Formula	Space group	System	Functional	Remark	Equilibrium activation energy for diffusion by the Ni vacancy mechanism, relative to its most stable site (Ni-rich limit) [eV]	Al-rich equilibrium activation enthalpy of diffusion via V_Ni, with its most stable site as the zero of energy [eV]
NiAl	Pm-3m	dissolved Pt, rich limits set by the pure elements or spontaneous vacancies, ignoring other compounds	PBEsol on r2SCAN geometries	the same calculation in r2SCAN missed its lab check	4.13	2.83